At the DFT-HSE06 level, Li(H2S)(SH) (C2/m) shows a theoretical smallest valence-to-conduction band separation at the same k-point of 5.17 eV and a theoretical band gap including spin-orbit coupling of 5.11 eV.